formula; space group; functional; result; measured
PbBiO(AsO4); C2/m; r2SCAN shifted to the HSE06 gap; "refractive index at 50° from [001] at a wavelength of 589 nm 2.15; n_b(589 nm) 2.17; index of refraction at 589 nm along a principal axis tilted 28° from a 2.24"; -
CuCaKF6; Imma; r2SCAN shifted to the HSE06 gap; "RI at 589 nm (along a) 1.61; n_b(589 nm) 1.60; index of refraction for c-polarized light (589 nm) 1.65"; -
Be3Rb4O5; C2/c; r2SCAN shifted to the HSE06 gap; "n_b(589 nm) 1.65; index of refraction at 589 nm along a principal axis tilted 58° from a 1.66; refractive index at 30° from [001] at a wavelength of 589 nm 1.67"; -
YGdRb2O4; P-3m1; r2SCAN shifted to the HSE06 gap; "refractive index perpendicular to the c axis at 589 nm 1.89; index of refraction for c-polarized light (589 nm) 1.83"; -
SrCuGaF6; C2; r2SCAN shifted to the HSE06 gap; "index of refraction at 589 nm along a principal axis tilted 35° from a 1.48; refractive index at 32° from [001] at a wavelength of 589 nm 1.51; n_b(589 nm) 1.52"; -
SmRbGeS4; P21/m; r2SCAN+rVV10 shifted to the HSE06 gap; "refractive index at 33° from [001] at a wavelength of 589 nm 2.24; n_b(589 nm) 2.28; index of refraction at 589 nm along a principal axis tilted 14° from a 2.35"; -
Cs6U5O12(AsO4)4; P-1; r2SCAN shifted to the HSE06 gap with spin–orbit coupling; "refractive index n at 30° from [010] (λ = 589 nm) 1.76; refractive index at 44° from [001] at a wavelength of 589 nm 1.78; index of refraction at 589 nm along a principal axis tilted 23° from a 1.83"; -
BiMgSrH; P4/nmm; r2SCAN shifted to the HSE06 gap; "refractive index perpendicular to the c axis at 589 nm 3.67; index of refraction for c-polarized light (589 nm) 3.84"; -
VOF3; Cmc21; r2SCAN+rVV10 shifted to the HSE06 gap; "RI at 589 nm (along a) 1.91; n_b(589 nm) 1.97; index of refraction for c-polarized light (589 nm) 1.93"; -
K3La2DyTe6; C2/m; r2SCAN+rVV10 shifted to the HSE06 gap; "RI (λ = 589 nm, ⊥ ab plane) 2.56; n_b(589 nm) 2.83; RI at 589 nm (along a) 2.84"; -
InMgRbF6; Imma; r2SCAN shifted to the HSE06 gap; "RI at 589 nm (along a) 1.41; n_b(589 nm) 1.40; index of refraction for c-polarized light (589 nm) 1.40"; -
ErGdRb2S4; P-3m1; r2SCAN+rVV10 shifted to the HSE06 gap; "refractive index perpendicular to the c axis at 589 nm 2.30; index of refraction for c-polarized light (589 nm) 2.19"; -
C9H10ClN3O5Ru; P-1; r2SCAN+rVV10 shifted to the HSE06 gap; "refractive index at 31° from [001] at a wavelength of 589 nm 1.76; index of refraction at 589 nm along a principal axis tilted 33° from a 1.88; refractive index n at 25° from [010] (λ = 589 nm) 2.06"; -
Sn2PbCs2Se4; C2/m; r2SCAN+rVV10 shifted to the HSE06 gap; "refractive index at 4° from [001] at a wavelength of 589 nm 2.76; refractive index at 589 nm for light polarized almost perpendicular to the bc plane 2.93; n_b(589 nm) 4.61"; -
UH2Br; R-3m; r2SCAN+rVV10 shifted to the HSE06 gap; "refractive index perpendicular to the c axis at 589 nm 1.71; index of refraction for c-polarized light (589 nm) 2.90"; -
TlNaCsBr3; P21/m; r2SCAN shifted to the HSE06 gap with spin–orbit coupling; "index of refraction at 589 nm along a principal axis tilted 10° from a 1.91; RI at 589 nm (close to the ab-plane normal) 1.96; n_b(589 nm) 2.00"; -
IrAgK2Cl6; R-3; r2SCAN+rVV10 shifted to the HSE06 gap; "refractive index perpendicular to the c axis at 589 nm 2.11; index of refraction for c-polarized light (589 nm) 2.09"; -
C7H6N2S; P21/m; r2SCAN+rVV10 shifted to the HSE06 gap; "index of refraction at 589 nm along a principal axis tilted 44° from a 1.57; n_b(589 nm) 1.99; refractive index at 41° from [001] at a wavelength of 589 nm 2.37"; -
Ba2MnTaO6; C2/c; r2SCAN+U shifted to the HSE06 gap; "index of refraction at 589 nm along a principal axis tilted 34° from a 2.27; n_b(589 nm) 2.29; refractive index at 52° from [001] at a wavelength of 589 nm 2.33"; -
CuInF5; C2/c; r2SCAN shifted to the HSE06 gap; "n_b(589 nm) 1.47; index of refraction at 589 nm along a principal axis tilted 13° from a 1.50; refractive index at 34° from [001] at a wavelength of 589 nm 1.51"; -
Ag5SiO4; Pnnm; r2SCAN shifted to the HSE06 gap; "RI at 589 nm (along a) 3.41; n_b(589 nm) 2.85; index of refraction for c-polarized light (589 nm) 2.83"; -
CaZrO3; R-3c; r2SCAN shifted to the HSE06 gap; "refractive index perpendicular to the c axis at 589 nm 2.03; index of refraction for c-polarized light (589 nm) 1.99"; CaZrO3 (orthorhombic perovskite, Pnma): refractive index = 2.05 (at 589 nm, least principal value)
Na2CsBS3; Pmmn; r2SCAN+rVV10 shifted to the HSE06 gap; "RI at 589 nm (along a) 2.03; n_b(589 nm) 1.83; index of refraction for c-polarized light (589 nm) 2.05"; -
Fe3MnBi4O12; P1; r2SCAN+U shifted to the HSE06 gap; "index of refraction at 589 nm along a principal axis tilted 51° from a 2.47; refractive index n at 17° from [010] (λ = 589 nm) 2.57; refractive index at 5° from [001] at a wavelength of 589 nm 2.59"; -
CdMgPbCl6; P-31c; r2SCAN+rVV10 shifted to the HSE06 gap; "refractive index perpendicular to the c axis at 589 nm 1.94; index of refraction for c-polarized light (589 nm) 1.93"; -
C28H26N4O8; P-1; r2SCAN+rVV10 shifted to the HSE06 gap; "index of refraction at 589 nm along a principal axis tilted 32° from a 1.51; refractive index at 23° from [001] at a wavelength of 589 nm 1.89; refractive index n at 60° from [010] (λ = 589 nm) 1.96"; -
SnMoF6; C2/m; r2SCAN+U shifted to the HSE06 gap; "index of refraction at 589 nm along a principal axis tilted 51° from a 1.67; n_b(589 nm) 1.71; refractive index at 16° from [001] at a wavelength of 589 nm 1.73"; -
LuTeAt; Pmmn; r2SCAN+rVV10 shifted to the HSE06 gap; "RI at 589 nm (along a) 2.87; n_b(589 nm) 2.99; index of refraction for c-polarized light (589 nm) 2.66"; -
Sb2O9S2; P41212; r2SCAN shifted to the HSE06 gap; "refractive index perpendicular to the c axis at 589 nm 1.85; index of refraction for c-polarized light (589 nm) 1.78"; -
Th5La2O13; R3m; r2SCAN shifted to the HSE06 gap; "refractive index perpendicular to the c axis at 589 nm 2.06; index of refraction for c-polarized light (589 nm) 2.07"; -
Y2CaSe4; Pnma; r2SCAN+rVV10 shifted to the HSE06 gap; "RI at 589 nm (along a) 2.72; n_b(589 nm) 2.75; index of refraction for c-polarized light (589 nm) 2.65"; -
ScPSe4; C2/m; r2SCAN+rVV10 shifted to the HSE06 gap; "refractive index at 13° from [001] at a wavelength of 589 nm 2.95; n_b(589 nm) 3.02; index of refraction at 589 nm along a principal axis tilted 12° from a 3.74"; -